## Ni6InAs (space group #123), +2.4% biaxial strain in the (100) plane
rSCAN results
remark: doubtful
D(E) averaged from about 0.2 eV below to about 0.2 eV above E_F: 0.592 states/eV per atom

## In2Ga2Sb3As (space group #25)
revPBE+D3(BJ) results
remark: doubtful: it includes the strain energy of another functional's geometry
heat of formation: -0.06 eV atom⁻¹

## PtNiGeSi (space group #6)
AM05 results
D(E) averaged from about 0.2 eV below to about 0.2 eV above E_F: 0.255 states/eV per atom

## Li4SrTe2Br2 (space group P4/mmm)
HSE06@PBE results
computed direct band gap: 3.162 eV

## TiSiC2 (space group #156), -3% uniaxial strain along [0001]
DFT-PBE results
static k value: 19.2

## K2NaGaP2 (space group #72), -3% uniaxial strain along [010]
DFT-PBE results
strain energy E_s: 2.489 meV per atom
uniaxial stress (tension positive): -0.984 GPa

## In2GaP3 (space group #119), -3% biaxial strain in the (110) plane
rVV10 results
hole effective mass (harmonic mean over directions): 0.150 m₀

## Ba3HfSn2O9 (space group Cmmm)
DFT-PBE results
heat of formation: -2.59 eV atom⁻¹

## PdNi (space group #227)
DFT-PBEsol results
magnetic moment: 0.53 μB/atom

## Ca4GeN4 (space group #14), +1.5% biaxial strain in the (010) plane
DFT-PBEsol results
strain energy E_s: 3.999 meV per atom
average in-plane normal stress (+ tensile, − compressive): 2.765 GPa

## InGa2AlO6 (space group #8), +2% uniaxial strain along [010]
DFT-PBEsol results
CBM effective mass: 0.25 m₀

## Ga4P3Sb (space group #38), +1% uniaxial strain along [100]
RPBE results
strain energy E_s: 0.751 meV per atom
uniaxial stress (tension positive): 0.967 GPa

## Mn3Cr3O8 (space group R-3m)
vdW-DF-cx results
remark: not the ground state
D(E) averaged from about 0.4 eV below to about 0.4 eV above E_F: 0.233 states/eV per atom
spin polarization near E_F: 64.42 %
largest local spin magnetic moment μ_spin: 4.337 Bohr magnetons

## InAl2P3 (space group P3m1)
DFT-PBEsol results
transverse sound velocity v_t of the polycrystalline aggregate: 3.497 km s⁻¹
elastic-constant Debye temperature T_D: 414.1 K

## GaAl2BAs4 (space group #6)
DFT-PBE results
CBM effective mass: 0.17 m₀

## Fe6PtAu (space group #123), +0.75% uniaxial strain along [110]
DFT-PBEsol results
D(E) averaged from about 0.2 eV below to about 0.2 eV above E_F: 1.000 states/eV per atom
spin polarization near E_F: -60.58 %
largest local spin magnetic moment μ_spin: 2.661 Bohr magnetons
strain energy E_s: 0.387 meV per atom
uniaxial stress (tension positive): 1.280 GPa

## Ga3InSb4 (space group P3m1)
PET-MAD-S 1.6 (machine-learned potential) results
lowest zone-centre optic mode frequency (negative when imaginary): 33.80 1/cm

## Mo2WO9 (space group #164)
DFT-PBEsol results
atomic volume: 13.7 Å³ per atom

## AlNbP2I2 (space group #10)
PBE+D3(BJ) results
atomic volume: 23.6 Å³ per atom

## In5Al2N7 (space group #5)
rev-vdW-DF2 results
computed energy gap: 0.59 eV

## CoPt2NiAl4 (space group #38), +1.5% biaxial strain in the (001) plane
PET-OMat-S (machine-learned potential) results
atomic volume: 13.6 Å³ per atom

## CaBaTi2O6 (space group P4/mmm), on the lattice of CaPbTi2O6
hybrid DFT (HSE06) results
computed energy gap: 3.20 eV

## CsCl-type CoFe, at 6 GPa
LDA (VWN) results
computed energy gap: 0.00 eV
measured: CoFe (phase not stated) at ambient pressure: band gap 0 eV (metallic, no gap)

## ZnSnSi2O7 (space group #5)
DFT-PBE results
hole effective mass (harmonic mean over directions): 1.994 m₀